A Nb interstitial defect in diamond cubic Si (space group #227) (charge +1, spin 1, about C3v symmetry, nucleus: Si with 4 Si at 2.33 to 2.36 Å, 4.82 Å from the atom with the most spin, mean of 3 alike) was studied in DFT-HSE06 (remark: sensitive to the k-mesh; the isotropic part lacks core polarization), where its ²⁹Si principal hyperfine coupling constant (smallest in magnitude) equals -14.3 MHz, its intermediate-magnitude principal value of the ²⁹Si hyperfine tensor equals -14.5 MHz and its ²⁹Si A-tensor eigenvalue of greatest magnitude equals -20.0 MHz.